Crystal & System & Functional & Remark & log10 of the net turnover frequency in s⁻¹ at 150 °C, neglecting competing reactions & log10 of the net turnover frequency in s⁻¹ at 250 °C, neglecting competing reactions & log10 of the net turnover frequency in s⁻¹ at 350 °C, neglecting competing reactions \\
\hline
pristine (100) surface of TiN & reaction RuO4 → RuO3* + O* at a full inhibitor layer of pivalic acid (bound by tBuCOOH → C5H9O2* + ½ H2; 3.9 per nm²), lateral cell area 1.78 nm², under 10 Pa of gas & transition-state theory on r²SCAN+rVV10 & not checked against measurements; each molecule is taken to wait as the bound ion; from a constrained structure, not a true saddle; its electronic state is in doubt; the adsorbed precursor is ionized, so this holds only at about one per cell; the reference layer relaxed to a lower form; the top may be a constrained point on the way into the layer; with estimated vibrations & -3.1 & -1.9 & -1.4 \\